First-principles data

Ag1 Ga1 S1 Se1 (I2_12_12_1, #24) by DFT-PBEsol -> density 5.267 g/cm³, mean distance to the nearest neighbour 2.390 Å, lattice constant a 5.694 Å, lattice constant b 5.879 Å, lattice constant c 10.87 Å, mean distance from the Ag site to its 4 nearest neighbours 2.555 Å
BaSrSn2S6 (P-6m2) by DFT-PBEsol -> density 4.388 g/cm³, mean distance to the nearest neighbour 2.711 Å, lattice constant a 6.773 Å, lattice constant c 6.237 Å, mean distance from the Sn site to its 6 nearest neighbours 2.542 Å
Cu1 Rh1 (Cmmm, #65) by DFT-PBE -> density 10.23 g/cm³, mean distance to the nearest neighbour 2.590 Å, lattice constant a 2.704 Å, lattice constant b 4.522 Å, lattice constant c 4.418 Å, mean distance from the Rh site to its 10 nearest neighbours 2.630 Å
cobalt (Fm-3m, #225) by DFT-PBE -> density 9.003 g/cm³, mean distance to the nearest neighbour 2.486 Å, lattice constant a 3.516 Å, mean distance from the Co site to its 12 nearest neighbours 2.486 Å; vs experimental value: density 8.8 g/cm³ (fcc, 298 K), a = 3.552 Å (β, fcc, 298 K)
zinc-blende silicon carbide, ε_biax = +1% in the (001) plane by DFT-PBEsol -> density 3.175 g/cm³, mean distance to the nearest neighbour 1.896 Å, shortest distance from C to its first shell of neighbours 1.896 Å, longest distance from C to its first shell of neighbours 1.896 Å, strain normal to the (001) plane -0.713 %; vs experimental value: unstrained SiC (cubic, F-43m): density 3.2 g/cm³ (298 K)
ZrGeO4 (I-4m2) by DFT-PBEsol -> density 5.062 g/cm³, mean distance to the nearest neighbour 1.931 Å, lattice constant a 3.819 Å, lattice constant c 10.25 Å, mean distance from the Ge site to its 6 nearest neighbours 1.929 Å
Co5 Rh1 (Pmm2, #25) by DFT-PBE -> density 9.513 g/cm³, mean distance to the nearest neighbour 2.491 Å, lattice constant a 2.573 Å, lattice constant b 12.28 Å, lattice constant c 4.394 Å, mean distance from the Co site to its 12 nearest neighbours 2.535 Å
baddeleyite-type titanium dioxide (P2_1/c, #14) by DFT-r2SCAN -> density 4.556 g/cm³, mean distance to the nearest neighbour 1.919 Å, lattice constant a 4.810 Å, lattice constant b 4.877 Å, lattice constant c 5.037 Å, β of the conventional cell 99.85 °; vs experimental value: density 4.72 g/cm³ (akaogiite)
As1 Ga6 (R-3m, #166) by DFT-PBE -> density 4.847 g/cm³, mean distance to the nearest neighbour 2.454 Å, lattice constant a 8.203 Å, lattice constant c 17.40 Å, mean distance from the Ga site to its 6 nearest neighbours 2.621 Å
strontium zinc oxide (P4/mmm, #123) by DFT-PBEsol -> density 5.588 g/cm³, mean distance to the nearest neighbour 2.375 Å, lattice constant a 3.402 Å, lattice constant c 4.750 Å, mean distance from the Zn site to its 6 nearest neighbours 2.395 Å
C5 Nb4 Ta1 (P-6m2, #187) by DFT-r2SCAN -> density 8.779 g/cm³, mean distance to the nearest neighbour 2.269 Å, lattice constant a 3.057 Å, lattice constant c 14.32 Å, mean distance from the C site to its 6 nearest neighbours 2.273 Å
Al7As3Sb4 (Cm) by DFT-r2SCAN -> density 4.035 g/cm³, mean distance to the nearest neighbour 2.533 Å, lattice constant a 18.32 Å, lattice constant b 4.218 Å, lattice constant c 10.33 Å, β of the conventional cell 111.8 °